formula; system; method; remark; ⟨a_iso(¹H)⟩ over 8 sites [MHz]; A_iso(¹H) (min. of 8 sites) [MHz]; maximum isotropic ¹H hyperfine coupling constant over 8 sites [MHz]; spread (1 s.d.) of the isotropic hyperfine constant a_iso of ¹H among 8 sites [MHz]
a-InGaZnO4 obtained at a quenching rate of 270 K ps⁻¹; "H that isn't a hydroxyl's at interstitial H (charge 0; with a neutral H atom or a hole on O)"; HSE06 on r²SCAN geometries; "a learned potential made the glass; such forms are almost never the stable ones; some sites aren't minima in HSE06; most sites ionize in HSE06"; 872; 637; 1072; 151